{"compound": "Au4NbZn3", "space_group": "#123", "method": "PBEsol", "remark": "without LO-TO splitting", "maximum zone-center phonon frequency (no LO-TO splitting) [cm-1]": 191}
{"compound": "O6PbSn2Zn", "space_group": "#146", "method": "PBEsol+D3(BJ)", "remark": "doubtful: it includes the strain energy of another functional's geometry", "E_f [eV per atom]": -1.53}